Calculated properties

bare copper(111), H2O adsorbed on a full inhibitor layer of butanoic acid (bound by nPrCOOH → C4H7O2* + ½ H2; 6.1 per nm²), 1.48 nm² surface unit cell | r2SCAN+rVV10 (remark: includes a rearrangement of the surface) | change in the cell's dipole moment on adsorption (positive if its positive end points outward) 0.12 e Å | change in work function on adsorption -0.14 eV | zero-point correction to the adsorption energy 0.14 eV | harmonic entropy of adsorption (250 °C, 1 bar) -164 J/(mol K)
amorphous WO3, OH coverage 4.1 nm⁻² (native WOx model), H2 adsorbed on a full inhibitor layer of butylphosphonic acid (bound by BuPO3H2 + OH* → PC4H10O3* + H2O; 1.4 per nm²), 1.46 nm² surface unit cell | r2SCAN+rVV10 (remark: one patch of a glass that a learned potential made) | change in the cell's dipole moment on adsorption (positive if its positive end points outward) 0.00 e Å | zero-point correction to the adsorption energy 0.07 eV | harmonic entropy of adsorption (250 °C, 1 bar) -83 J/(mol K)
chlorinated monoclinic HfO2(-111), with 2.3 terminal Cl and 6.9 bridging Cl per nm², tricarbonyl(trimethylenemethane)ruthenium adsorbed, 1.31 nm² cell | r2SCAN+rVV10 (remark: includes the strain of a crowded layer) | change in the cell's dipole moment on adsorption (positive if its positive end points outward) 0.13 e Å | zero-point correction to the adsorption energy 0.01 eV | harmonic entropy of adsorption (250 °C, 1 bar) -172 J/(mol K)
methyl-terminated amorphous SiO2 with residual OH (2.8 Si-CH3 and 1.4 OH per nm²), a model of SiOCH, bis(1-dimethylamino-2-propoxo)copper adsorbed, 1.45 nm² surface unit cell | r2SCAN+rVV10 (remark: one patch of a glass that a learned potential made; the slab may have a lower form) | change in the cell's dipole moment on adsorption (positive if its positive end points outward) 0.36 e Å | zero-point correction to the adsorption energy 0.04 eV | harmonic entropy of adsorption (250 °C, 1 bar) -215 J/(mol K)
TiN(111), with a full layer of O in the places of the next N, and H on one O in three, tetraisopropoxohafnium adsorbed, 1.62 nm² cell | r2SCAN+rVV10 | change in the cell's dipole moment on adsorption (positive if its positive end points outward) 0.33 e Å | change in work function on adsorption -0.37 eV | zero-point correction to the adsorption energy -0.02 eV | harmonic entropy of adsorption (250 °C, 1 bar) -280 J/(mol K)